Computed values

Within r2SCAN, Pr2Co12P7 (P-6) (remark: 4f moments left out) is found to have a net spin moment of 0.45 Bohr magnetons per atom.
Os2Si (C2/m) was studied in r2SCAN, where its net spin moment equals 0.00 Bohr magnetons per atom.
GeRuSiO6 (#14) was studied in r2SCAN, where its net spin moment equals 0.00 Bohr magnetons per atom.
hexagonal Ge2Sb2Te5 (P-3m1) was studied in rev-vdW-DF2, where its net spin moment equals 0.00 Bohr magnetons per atom.
Sr5P2O2 (#31) was studied in r2SCAN, where its net spin moment equals 0.00 Bohr magnetons per atom.
GeSi2O2 (#3) was studied in r2SCAN, where its net spin moment equals 0.00 Bohr magnetons per atom.
Within PBEsol, Fe16Ti3Zr4Sc (#215) is found to have a net spin moment of 0.93 Bohr magnetons per atom.
Within r2SCAN, Zn2Co3Mg (#191) (remark: the magnetic order is undecided) is found to have a net spin moment of 0.83 Bohr magnetons per atom.
Nb2Sr2O5 (#123) was studied in r2SCAN, where its net spin moment equals 0.08 Bohr magnetons per atom.
Ti5Ge (Cmcm) was studied in r2SCAN, where its net spin moment equals 0.00 Bohr magnetons per atom.
Within r2SCAN, gamma-FeSi2 is found to have a net spin moment of 0.00 Bohr magnetons per atom.
MnCuNdTe3 (#63) was studied in r2SCAN (remark: 4f moments left out), where its net spin moment equals 0.00 Bohr magnetons per atom.
Within r2SCAN, PbPdNd2 (#139) (remark: 4f moments left out; the magnetic order is undecided) is found to have a net spin moment of 0.07 Bohr magnetons per atom.
AgRuO(PO4) (P212121) was studied in HSE06+D3, where its net spin moment equals 0.00 Bohr magnetons per atom.
Within r²SCAN+U, ZnCr2O10P2 (#14) is found to have a net spin moment of 0.27 Bohr magnetons per atom.
Cu2Ge2O5 (C2) was studied in r2SCAN, where its net spin moment equals 0.00 Bohr magnetons per atom.